Calculated properties

Calculations on the sulfur vacancy (V_S) close to the interface of single-layer MoS2 with h-BN (1.5 Å into monolayer MoS2 from interface 2, site bonded to 3 Mo) with HSE06+D3(BJ) (remark: one site in one model; shallow levels aren't counted; includes a wider rearrangement of the stack; a broken-symmetry spin state) yield a stable charge with the Fermi level at the VBM of monolayer MoS2 of 1 e and a stable charge with the Fermi level at the CBM of monolayer MoS2 of -1 e. With TASK, we obtain for a near-interface O dangling bond bonded to three Hf for a-HfO2 on 1L-MoS2 (within non-crystalline HfO2, 1.5 Å from interface no. 2) (remark: one site in one model; shallow levels aren't counted; the defect moves or rebonds away from this site) a stable charge with the Fermi level at the VBM of monolayer MoS2 of 1 e and a stable charge with the Fermi level at the CBM of monolayer MoS2 of -1 e. Calculations on S on O's site near the interface of amorphous Al2O3 on monolayer MoS2 (within a-Al2O3, 1.0 Å beyond interface 1, first shell of 3 Al) with HISS (remark: one site in one model; shallow levels aren't counted; includes a wider rearrangement of the stack) yield a stable charge with the Fermi level at the VBM of monolayer MoS2 of 2 e and a stable charge with the Fermi level at the CBM of monolayer MoS2 of 0.00 e. Calculations on an O vacancy near the interface of amorphous SiO2 on monolayer MoS2 (2.7 Å into the amorphous SiO2 from interface 1, at a site bonded to 2 Si) with HISS (remark: one site in one model; shallow levels aren't counted) yield a stable charge with the Fermi level at the VBM of monolayer MoS2 of 2 e and a stable charge with the Fermi level at the CBM of monolayer MoS2 of 0.00 e.